Simulation summary

RPBE on rescaled r2SCAN geometries predicts that Ar bound to the Sc vacancy in ScAl3 (space group Pm-3m) (remark: not checked against measurements; the small cell strains the interstitial, raising its energy) has a log10 of the vacancy-to-host-atom ratio at which half of the argon is trapped at 100 °C of -49.5, a log10 of the vacancy-to-host-atom ratio at which half of the argon is trapped at 400 °C of -27.1 and a log10 of the vacancy-to-host-atom ratio at which half of the argon is trapped at 800 °C of -16.7.